half-Heusler TiPdSn
functional: LDA
E_form: -0.66 eV/atom

NaTlSe2 in P-6m2
functional: LDA
remark: doubtful: it includes the strain energy of another functional's geometry
E_form: -0.49 eV/atom

monoclinic LiAg2Sc3O6 in No. 12
functional: optB88-vdW
remark: doubtful: it includes the strain energy of another functional's geometry
E_form: -2.73 eV/atom

rhombohedral PbGe7 in No. 146
functional: HSE06
remark: doubtful: it includes the strain energy of another functional's geometry
E_form: 0.24 eV/atom

ScZnGaSi in Pmmm
functional: mBEEF
E_form: -0.37 eV/atom

orthorhombic HfTi2O in No. 65
functional: HSE06
E_form: -1.50 eV/atom

tetragonal Ba2HfZrN4 in No. 82
functional: optB88-vdW
E_form: -1.55 eV/atom

Zr3IrAu2Zn3 in P-62m
functional: PBEsol
E_form: -0.52 eV/atom

tetragonal CsLiGa2S4 in No. 82
functional: PBEsol
E_form: -0.92 eV/atom

trigonal LiInP in No. 164
functional: r2SCAN
E_form: -0.57 eV/atom

trigonal SrPbCu2O2Se2 in No. 156
functional: rVV10
E_form: -1.05 eV/atom

monoclinic Ba3SrAg4Se6 in No. 8
functional: r2SCAN
E_form: -1.41 eV/atom

InGa3As2N2 in Pm
functional: HSE06
E_form: -0.14 eV/atom

orthorhombic Cd2MgS2Te in No. 44
functional: TPSS
E_form: -0.76 eV/atom

cubic Mg2Sc6N in No. 225
functional: r²SCAN+rVV10
E_form: -0.52 eV/atom

rhombohedral SrBa3S4 in No. 166
functional: PBEsol
E_form: -2.16 eV/atom

D022 TaPt3
functional: SCAN+rVV10
E_form: -0.84 eV/atom

tetragonal Li2CdSnTe4 in No. 121
functional: AM05
remark: doubtful: it includes the strain energy of another functional's geometry
E_form: -0.51 eV/atom

monoclinic Ba4Mg2BiAsSb2 in No. 6
functional: HSE06
E_form: -1.05 eV/atom

rhombohedral Pb3Te4 in No. 166
functional: rVV10
E_form: -0.22 eV/atom

tetragonal Sn2Cu in No. 140
functional: PET-OMat-S (machine-learned potential)
E_form: 0.01 eV/atom

tetragonal Mn2GeTe4 in No. 121
functional: LDA
E_form: 0.05 eV/atom

tetragonal Sr2GaNbO6 in No. 87
functional: PBEsol
E_form: -2.83 eV/atom

Ge2Sn4Se5Te in P3m1
functional: LDA
E_form: -0.30 eV/atom